DFT results

Crystal, Case, Method, Remark, "O 1s BE shift (reference: mean peak position inside the amorphous SiO₂, defect absent) [eV]"
SiO₂ on (110)-oriented Si, O atom (bonded to 2 Si at 1.62 to 1.66 Å with an angle of 136°; 3.8 Å from the defect's centre; 0.2 Å into the amorphous SiO2 from the interface) at interstitial H (charge -1; 1.3 Å into the amorphous SiO2 from the interface) in a stack, HSE06 ΔSCF, atoms' shifts narrowly missed their lab check; one small model of the interface, -1.33